First-principles data

| formula | space group | system | theory | result |
|---|---|---|---|---|
| Ta₂IrCo₅ | #38 | -3.6% biaxial strain in the (010) plane, other dimensions held | DFT-PBEsol | near-Fermi-level density of states (DOS, window half-width ≈ 0.2 eV) 0.835 states/eV per atom; energy relative to the unstrained structure 73.69 meV/atom; mean in-plane stress (negative in compression) -29.20 GPa |
| GeSi2N4 | Imma | - | WC | computed smallest valence-to-conduction band gap at the same k-point 1.840 eV |